r2SCAN predicts that an O vacancy with 2 F atoms added near the interface between Al₂O₃ and cation-terminated In₀.₅Ga₀.₅As(001) (distance into In₀.₅Ga₀.₅As from interface 1: 0.1 Å (upper cation-terminated (001) face of In₀.₅Ga₀.₅As, Al₂O₃ overlayer)) (remark: one site in one model; a nearby site is lower; a lower state of another sort isn't counted; not checked against measurements) has a binding energy (positive if bound) relative to 2 separate atoms of interstitial F 4.3 Å into the amorphous Al2O3 (Fermi level at the VBM of In0.5Ga0.5As) of 0.73 eV, a binding energy (positive if bound) relative to 2 separate atoms of interstitial F 4.3 Å into the amorphous Al2O3 (Fermi level at mid-gap of In0.5Ga0.5As) of 0.54 eV and a binding energy (positive if bound) relative to 2 separate atoms of interstitial F 4.3 Å into the amorphous Al2O3 (Fermi level at the CBM of In0.5Ga0.5As) of 0.35 eV.